With vdW-DF-cx, we obtain for Li3AgPb4Te4F4 (space group I-42m) (remark: doubtful: it includes the strain energy of another functional's geometry) a formation energy of -1.3 eV/atom.
Calculations on a neutral Ba vacancy (V_{Ba}) in rhombohedral Ba2Mg3Zn intermetallic (space group R-3m) (24-atom cell, chemical potentials of the pure elements) with MACE-MPA-0 (machine-learned potential) yield a formation energy of 1.2 eV.
Calculations on a neutral Hf antisite on the Rh site (Hf_{Rh}) (site 1 of 2) in tetragonal HfNbRh6 intermetallic (space group P4/mmm) (32-atom cell, chemical potentials of the pure elements) with PET-OMat-S (machine-learned potential) yield a formation energy of 0.2 eV.
Calculations on monoclinic Sr2Pd6Ga intermetallic (space group C2/m) with HISS yield a computed band gap of 0.0 eV.
Calculations on a neutral Ta antisite on the W site (Ta_{W}) (next to 1 S and 5 Se) in monoclinic TaW3S3Se5 (space group Cm) (24-atom cell, chemical potentials of the pure elements) with PET-OMat-S (machine-learned potential) (remark: doubtful: it includes the strain energy of another functional's geometry) yield a formation energy of -0.8 eV.
With HSEsol, we obtain for a neutral Ag vacancy in Mg3AgIn (space group Pm-3m) (30-atom cell) a density of states within about 0.4 eV of the Fermi level of 0.296 states/eV per atom.
Calculations on a neutral Fe vacancy (V_{Fe}) in tetragonal iron copper sulfide FeCu4S4 (space group I-42m) (36 atoms/cell) with PBEsol yield a mean outward shift of the defect site's first shell of neighbours of 0.015 Å and a largest shift of a host atom of 0.111 Å.
Calculations on a neutral Mg-on-Zr antisite (next to 4 Hf and 8 Zr) in MgHfZr6 (space group P4/mmm) (32-atom cell, from the pure elements) with PBEsol yield a formation energy of 0.3 eV.